DFT results

1. ordered Mg0.5Cd0.5SiP2 [I-4]: DFT (r2SCAN) average electron effective mass 0.39 m_0